Simulation summary

Q: What does r2SCAN give for LiZnGe (space group P-6m2)?
A: The volume-specific absorption cross-section σ_abs/V of a small sphere in H₂O (400–700 nm) is 7.1 μm²/μm³ and the volume-specific absorption cross-section σ_abs/V of a small sphere in H₂O (700–1350 nm) is 7.0 μm²/μm³.

Q: What does r²SCAN+rVV10 give for BaCaRh2Ge2 (space group P4mm)?
A: The volume-specific absorption cross-section σ_abs/V of a small sphere in H₂O (400–700 nm) is 20 μm²/μm³ and the volume-specific absorption cross-section σ_abs/V of a small sphere in H₂O (700–1350 nm) is 7.2 μm²/μm³.

Task: estimate the r2SCAN result for LaRhPb (space group P-62m).
Answer: volume-specific absorption cross-section σ_abs/V of a small sphere in H₂O (400–700 nm) 13 μm²/μm³ and volume-specific absorption cross-section σ_abs/V of a small sphere in H₂O (700–1350 nm) 4.7 μm²/μm³

Task: estimate the r2SCAN result for MgTiRh2 (space group P4/mmm).
Answer: volume-specific absorption cross-section σ_abs/V of a small sphere in H₂O (400–700 nm) 12 μm²/μm³ and volume-specific absorption cross-section σ_abs/V of a small sphere in H₂O (700–1350 nm) 4.6 μm²/μm³